As₃In₄P (Pmm2), (100) facet, top layer In₂AsP, then In₂As₂, from the bulk band edges by r2SCAN+rVV10 -> valence band maximum below the vacuum level 5.14 eV